Calculations on YPtGa2 [Cmcm] with r²SCAN yield an atomic volume of 18 Å^3/atom. Calculations on Ca3Al2 [P42/mnm] with r²SCAN yield an atomic volume of 29 Å^3/atom. With r²SCAN, we obtain for Pt2BiTe [P-6m2] (remark: metallic, and in good metals electrons carry most of the heat) a ratio of bulk modulus to shear modulus of 5.03, a compressional wave velocity of 3.41 km/s, a S-wave velocity V_S of 1.35 km/s, a Debye-averaged speed of sound of 1.53 km/s, a θ_D of 161 K and a minimal lattice thermal conductivity (k_min) of 0.43 W/m·K. With r²SCAN+rVV10, we obtain for Ti2CBi [Pmmn] a L* value of 75, an a* of -2, a colour coordinate b* of 0.00 and a C* of 2. With r²SCAN, we obtain for Ca2Pd3AgSn4 [P-4m2] an average Bader volume of Ca of 15.4 Å³, an average Bader volume of Pd of 24.7 Å³, an average Bader volume of Ag of 22.5 Å³ and an average Bader volume of Sn of 24.9 Å³. With r²SCAN, we obtain for Ba3Ir2O9 [R-3c] an average Bader volume of Ba of 22.4 Å³, an average Bader volume of Ir of 10.7 Å³ and an average Bader volume of O of 12.8 Å³. With r²SCAN+rVV10, we obtain for C12H10Cl2HgN4O2 [P2/c] a modulus of rigidity of 8.6 GPa, a tensile modulus of 22.3 GPa, a Poisson's coefficient ν of 0.29, a mass density of 2.47 g/cm^3, a bulk modulus −V(∂P/∂V) of 16.4 GPa and an elastic anisotropy index Aᵁ of 2.0. Calculations on Bi6O8S [R-3] with r²SCAN shifted to the HSE06 gap yield a static refractive index n(0) of 2.46, a high-frequency dielectric constant of 6.03, a refractive index at 589 nm of 2.62, a long-wavelength birefringence of 0.018, a birefringence value (Δn) at λ = 589 nm of 0.036 and a ν_d of 11.